DFT results

With r²SCAN+rVV10, we obtain for Cr2Cu5Ni (I4/mmm, no. 139) (on the lattice of Cr2Co5Ni) a density of states N(E) averaged over approximately EF ± 0.2 eV of 0.414 states/eV per atom, a spin polarization around the Fermi energy of 37.02 % and a maximum local spin moment of 3.300 μB.

With r²SCAN+SOC, we obtain for hcp Ni a density of states N(E) averaged over approximately EF ± 0.2 eV of 1.513 states/eV per atom, a maximum local spin moment of 0.719 μB and a magnitude of the largest atomic orbital magnetic moment of 0.053 μB. Measurements on Ni (fcc, Fm-3m) find an ordered moment of 0.6 μB (for Ni, 0 K, neutron diffraction).

With v2-sregTM, we obtain for Co4PtPd2Ni3 (P4mm, no. 99) a density of states N(E) averaged over approximately EF ± 0.2 eV of 0.987 states/eV per atom, a spin polarization around the Fermi energy of -63.75 % and a maximum local spin moment of 1.900 μB.

With WC, we obtain for IrRu7 (Fm-3m, no. 225) (on the lattice of IrNi7) a density of states N(E) averaged over approximately EF ± 0.2 eV of 0.708 states/eV per atom.

Calculations on Hf5Mn4Cu (P4/mmm, no. 123) (-1.2% uniaxial strain along [110]) with HSE06 yield a density of states N(E) averaged over approximately EF ± 0.2 eV of 0.575 states/eV per atom, a spin polarization around the Fermi energy of -40.80 % and a maximum local spin moment of 3.352 μB.

Calculations on LaPtAlGe (Cmcm, no. 63) (+2% uniaxial strain along [010], other dimensions held) with PBEsol yield a density of states N(E) averaged over approximately EF ± 0.2 eV of 0.634 states/eV per atom, a total energy per atom referenced to zero strain of 3.974 meV atom⁻¹ and a longitudinal stress in uniaxial tension (+) or compression (−) of 3.088 GPa.

Calculations on Ti2MoGe6 (C222) (+1% biaxial strain in the (001) plane, other dimensions held) with HSE06 yield a density of states N(E) averaged over approximately EF ± 0.2 eV of 0.242 states/eV per atom, a total energy per atom referenced to zero strain of 3.246 meV atom⁻¹ and an average in-plane stress (tensile positive) of 3.313 GPa.

Calculations on 2H-TaTe2 (P6_3/mmc, no. 194) with HSE06+D3(BJ) yield a density of states N(E) averaged over approximately EF ± 0.2 eV of 0.739 states/eV per atom and an energy difference ΔE with respect to the octahedral 1T phase of -13.09 meV atom⁻¹.

Calculations on Ca2Cu2Zn (Immm, no. 71) (on the lattice of Ca2Ru2Zn) with PBEsol yield a density of states N(E) averaged over approximately EF ± 0.2 eV of 0.634 states/eV per atom.

Calculations on SrAlB2O6 (R-3) with r2SCAN yield a density of states N(E) averaged over approximately EF ± 0.2 eV of 0.755 states/eV per atom.

Calculations on CsMnO2 (Fd-3m, no. 227) with HLE17 yield a density of states N(E) averaged over approximately EF ± 0.2 eV of 0.300 states/eV per atom, a spin polarization around the Fermi energy of 100 % and a maximum local spin moment of 3.863 μB.

Calculations on Sc2TiAs3 (P-3m1) with PBEsol yield a density of states N(E) averaged over approximately EF ± 0.2 eV of 0.409 states/eV per atom.

With r2SCAN, we obtain for RuCo4NiIn2 (R-3m) a density of states N(E) averaged over approximately EF ± 0.2 eV of 0.512 states/eV per atom, a spin polarization around the Fermi energy of -26.14 % and a maximum local spin moment of 1.643 μB.

Calculations on In2Al2PAs3 (Cmmm, no. 65) with r²SCAN+rVV10 yield a density of states N(E) averaged over approximately EF ± 0.2 eV of 0.445 states/eV per atom.

With r²SCAN+rVV10+SOC, we obtain for CoPtNi2Si4 (I4mm, no. 107) a density of states N(E) averaged over approximately EF ± 0.2 eV of 0.289 states/eV per atom.

With WC, we obtain for Ag3Cd (Pm-3m, no. 221) (on the lattice of Ag3In) a density of states N(E) averaged over approximately EF ± 0.2 eV of 0.279 states/eV per atom.

Calculations on A15 V3Au (+2% uniaxial strain along [110], other dimensions held) with MS-B86bl yield a density of states N(E) averaged over approximately EF ± 0.2 eV of 1.625 states/eV per atom.

With r2SCAN, we obtain for Ir3Ag4Cu (P2/m, no. 10) (on the lattice of Co3Ag4Cu) a density of states N(E) averaged over approximately EF ± 0.2 eV of 0.948 states/eV per atom.

With TPSS, we obtain for Ti2SiCrC4 (P3m1, no. 156) (on the lattice of Ti2SiMoC4) (remark: doubtful: the run may have ended in a false, metastable or unconverged electronic or spin state) a density of states N(E) averaged over approximately EF ± 0.2 eV of 0.570 states/eV per atom and a maximum local spin moment of 0.000 μB.

Calculations on AgTeS2 (Pmn2_1, no. 31) with TASK yield a density of states N(E) averaged over approximately EF ± 0.2 eV of 0.152 states/eV per atom.

With HSE06, we obtain for PdCu (R-3m) a density of states N(E) averaged over approximately EF ± 0.2 eV of 0.294 states/eV per atom and a mean Fermi speed of 10.19 10⁵ m/s.

Calculations on Mg2TlAl2 (P2/m, no. 10) with r2SCAN (remark: doubtful) yield a density of states N(E) averaged over approximately EF ± 0.2 eV of 0.325 states/eV per atom.

With r2SCAN, we obtain for Zr6In2N (P4/mmm, no. 123) (on the lattice of Ti6In2N) a density of states N(E) averaged over approximately EF ± 0.2 eV of 0.743 states/eV per atom.

Calculations on Ti5Pt (C2/m, no. 12) (on the lattice of V5Pt) with r2SCAN yield a density of states N(E) averaged over approximately EF ± 0.2 eV of 1.393 states/eV per atom, a VRH shear modulus G of 36.55 GPa, a Hill-averaged Young's modulus of 104.7 GPa, a Hill-averaged Poisson ratio of 0.433, a longitudinal wave velocity of the polycrystalline aggregate of 5.867 km/s and a vt (polycrystal) of 2.021 km/s.